Computed values

The etch step *Ga + *PH2 + HBr(g) → *Ga-Br + PH3(g) (HBr turning PH2 into PH3; once the site has reacted with 2 HBr) on clean GaP(110) surface (in-plane supercell area: 1.25 nm2) was studied in r2SCAN+rVV10 (remark: the saddle covers only a later part of the step), where its Ga-Br distance at the transition state (a bond that the reaction forms) equals 2.51 Å, its P-H distance at the transition state (a bond that the reaction forms) equals 1.90 Å, its Br-H distance at the transition state (a bond that the reaction breaks) equals 1.62 Å, its P-Ga distance at the transition state (a bond that the reaction breaks, shorter of two) equals 2.44 Å, its P-Ga distance at the transition state (a bond that the reaction breaks, longer of two) equals 3.45 Å and its lower bound on the transition state's imaginary frequency equals 423 cm-1.